First-principles data

YbPdAs (P-62m) (at 6 GPa) was studied in r2SCAN-L, where its electronic DOS in a window of about ±0.2 eV centered on the Fermi energy equals 0.499 states/eV per atom. Within DFT-LDA, HfMoSi2C4 (P3m1) (with the lattice vectors of TiMoSi2C4) is found to have an electronic DOS in a window of about ±0.2 eV centered on the Fermi energy of 0.295 states/eV per atom. V2W2C3 (C2/m) (on the lattice of V2Cr2C3) was studied in r2SCAN meta-GGA, where its electronic DOS in a window of about ±0.2 eV centered on the Fermi energy equals 0.488 states/eV per atom. TiSiGe (Amm2) was studied in HSE06 hybrid DFT, where its electronic DOS in a window of about ±0.2 eV centered on the Fermi energy equals 0.176 states/eV per atom. Ta3Rh3Cu4 (P3m1) was studied in r2SCAN meta-GGA, where its electronic DOS in a window of about ±0.2 eV centered on the Fermi energy equals 1.013 states/eV per atom. Ta8Re (I4/mmm) was studied in SCAN, where its electronic DOS in a window of about ±0.2 eV centered on the Fermi energy equals 1.055 states/eV per atom. Within HISS, AgSn4 (Ccce) (remark: doubtful) is found to have an electronic DOS in a window of about ±0.2 eV centered on the Fermi energy of 0.384 states/eV per atom. Co5Pd (P-3m1) was studied in LDA (VWN), where its electronic DOS in a window of about ±0.2 eV centered on the Fermi energy equals 1.125 states/eV per atom, its electron spin polarization in an energy window around EF equals -69.65 % and its maximum site-projected spin moment equals 1.733 μB. HfSb (P6_3/mmc) was studied in DFT (PBEsol), where its electronic DOS in a window of about ±0.2 eV centered on the Fermi energy equals 0.342 states/eV per atom. Within rVV10, 1T-NbTe2 (-0.8% strain applied along the [11-20] axis) is found to have an electronic DOS in a window of about ±0.2 eV centered on the Fermi energy of 0.704 states/eV per atom, an average band velocity magnitude at EF of 4.182 10⁵ m/s, an E_strained − E_unstrained of 0.441 meV per atom and a uniaxial stress (tension positive) of -0.635 GPa. Mo3CAs (Cmcm) ((001)-plane biaxial strain: +1.5%) was studied in r2SCAN meta-GGA, where its electronic DOS in a window of about ±0.2 eV centered on the Fermi energy equals 0.750 states/eV per atom, its E_strained − E_unstrained equals 5.940 meV per atom and its mean biaxial stress (tension positive) equals 4.482 GPa. NiCu5 (R32) was studied in DFT (PBEsol), where its electronic DOS in a window of about ±0.2 eV centered on the Fermi energy equals 0.433 states/eV per atom. Ba2Pt (R-3m) was studied in DFT (PBEsol), where its electronic DOS in a window of about ±0.2 eV centered on the Fermi energy equals 0.504 states/eV per atom and its average band velocity magnitude at EF equals 4.313 10⁵ m/s. Within DFT-LDA, Sr3MoS6 (C2/m) is found to have an electronic DOS in a window of about ±0.2 eV centered on the Fermi energy of 0.339 states/eV per atom. Zr3Ga4 (Immm) ((001)-plane biaxial strain: +1%) was studied in mTASK, where its electronic DOS in a window of about ±0.2 eV centered on the Fermi energy equals 0.384 states/eV per atom. Within WC, Co3Cu3Sn2 (Pmmm) is found to have an electronic DOS in a window of about ±0.2 eV centered on the Fermi energy of 1.031 states/eV per atom, an electron spin polarization in an energy window around EF of -45.72 % and a maximum site-projected spin moment of 0.917 μB. TiCoPtAl (Pmma) was studied in r2SCAN meta-GGA, where its electronic DOS in a window of about ±0.2 eV centered on the Fermi energy equals 0.595 states/eV per atom. Sr2Cr2O5 (Pmmm) (ferromagnetic configuration) was studied in DFT (PBEsol) (remark: doubtful), where its electronic DOS in a window of about ±0.2 eV centered on the Fermi energy equals 0.619 states/eV per atom, its electron spin polarization in an energy window around EF equals 87.02 % and its maximum site-projected spin moment equals 1.808 μB. Within MS-B86bl, Hf3RuC2N2 (R-3m) (remark: doubtful: the k-mesh, or the interpolation on it, may be too coarse) is found to have an electronic DOS in a window of about ±0.2 eV centered on the Fermi energy of 0.305 states/eV per atom. Within HISS, HfPdAgAl (F-43m) is found to have an electronic DOS in a window of about ±0.2 eV centered on the Fermi energy of 0.278 states/eV per atom, an average band velocity magnitude at EF of 6.852 10⁵ m/s, a modulus of rigidity (Hill average) of 34.55 GPa, a modulus of elasticity (Hill average) of 96.26 GPa, a C11 of 168.2 GPa and a C12 of 140.6 GPa. Y2C electride (R-3m) ((10-10)-plane biaxial strain: -0.75%) was studied in r2SCAN meta-GGA, where its electronic DOS in a window of about ±0.2 eV centered on the Fermi energy equals 0.756 states/eV per atom, its average band velocity magnitude at EF equals 2.248 10⁵ m/s, its E_strained − E_unstrained equals 1.241 meV per atom and its mean biaxial stress (tension positive) equals -1.104 GPa. Within rVV10, rocksalt TaC ((001)-plane biaxial strain: +1.6%) is found to have an electronic DOS in a window of about ±0.2 eV centered on the Fermi energy of 0.329 states/eV per atom, an average band velocity magnitude at EF of 9.254 10⁵ m/s and a mean biaxial stress (tension positive) of 11.67 GPa. TaRuCoAl (Pmmm) (with the lattice vectors of TaRuCoCu) was studied in r2SCAN meta-GGA, where its electronic DOS in a window of about ±0.2 eV centered on the Fermi energy equals 0.507 states/eV per atom, its average band velocity magnitude at EF equals 4.211 10⁵ m/s and its maximum site-projected spin moment equals 0.000 μB. Ti2Ga (Cmcm) was studied in DFT (PBEsol) (remark: doubtful: the average over energy may be far from the value at the Fermi level itself, and can even change the other way), where its electronic DOS in a window of about ±0.2 eV centered on the Fermi energy equals 0.993 states/eV per atom.